Computed values

[transition-state theory on rev-vdW-DF2//r²SCAN+rVV10] a-SiO2 (4.1 OH/nm²), reaction [C4H10O2Si]H* + MoCl5 → [C4H10O2Si]MoCl4* + HCl at a full inhibitor layer of butyltrihydroxysilane (bound by Si(nBu)(OH)3 + H* → SiC4H11O2* + H2O; 2.8 per nm²), less one molecule per cell,, supercell area 1.45 nm², p_gas = 10 Pa (remark: not checked against measurements; an unconfirmed saddle; one patch of a glass that a learned potential made; the separated products may be too high; the slab has a lower form; with estimated vibrations): log10 of the net rate per site in s⁻¹, ignoring competing reactions (250 °C) = 1.0, log10 of the net rate per site in s⁻¹, ignoring competing reactions (400 °C) = 0.7, log10 of the net rate per site in s⁻¹, ignoring competing reactions (550 °C) = 0.5